First-principles data

Calculations on the AgLi2P(0001) surface [#194] (7.7 Å film) with GGA-PBE yield an ionization energy of 2.08 eV. With PBE+D2, we obtain for a (001) slab of periclase (magnesia) (10.5 Å film) an ionization energy of 5.23 eV. In the lab, MgO (Fm-3m) shows an ionisation energy of 6.7 eV (MIES). With GGA-PBEsol, we obtain for the (0001) surface of Y2O3 [R-3c] (10.0 Å film) an ionization energy of 3.62 eV. Calculations on the ordered Sc0.5Ga0.5N(10-10) surface [#166] (4.5 Å film) with LDA yield an ionization energy of 3.34 eV. Calculations on the Bi2GeSe2Te2(10-11) surface [#166] (10.7 Å film) with r²SCAN yield an ionization energy of 4.61 eV. With rSCAN, we obtain for a (100) thin film of gallia (about 12 Å thick) an ionization energy of 7.45 eV. Calculations on an isolated sheet of SSeSn [#186] (2 layers) with rev-vdW-DF2 (remark: doubtful) yield an ionization energy of 6.58 eV. Calculations on the (11-20) surface of Ga3AsSb2 [P3m1] (4.2 Å film) with PBE+D3 yield an ionization energy of 4.91 eV. Calculations on the Pb3SSeTe(11-20) surface [#156] (10.9 Å film) with GGA-PBE yield an ionization energy of 4.50 eV. With GGA-PBEsol, we obtain for the (010) surface of BiSbSTe2 [Pm] (10.5 Å film) an ionization energy of 4.94 eV. With GGA-PBE, we obtain for the CGe5Si2(11-20) surface [#156] (7.5 Å film) an ionization energy of 4.46 eV. Calculations on the layered hexagonal aluminium nitride(0001) surface [#194] (14.6 Å film) with HSE06@PBE yield an ionization energy of 6.00 eV. In the lab, AlN (P63mc) shows an ionisation energy of 9.5 eV (air-exposed epitaxial film, unchanged after sputter and anneal, synchrotron ARUPS). Calculations on a (110) thin film of caesium iodide (about 10 Å thick, with K for the outermost Cs) with GGA-PBEsol yield an ionization energy of 5.23 eV. Calculations on the AgPS3(010) surface [#12] (6.7 Å film) with RPBE yield an ionization energy of 5.46 eV. Calculations on the zincblende gallium(III) phosphide(110) surface [#216] (5.8 Å film) with HSE06@PBE yield an ionization energy of 5.85 eV. Experimentally, it has an ionisation energy of 5.98 eV (single crystal, (110) face, 1x1 surface). Calculations on the Cd3MgTe5Zn(11-20) surface [#160] (9.0 Å film) with PBEsol+D3(BJ) yield an ionization energy of 5.36 eV.